DFT results

r2SCAN with spin-orbit coupling, by independent particles and with the shift to HSE06's gap, where absorption reaches 1 per μm predicts that Li6Zn2In4Ga8Se12S5 [P3m1] (gap: HSE06, wavelength: 589, thickness: 500) has a photon energy at which absorption reaches 1 per μm with spin-orbit coupling of 1.57 eV.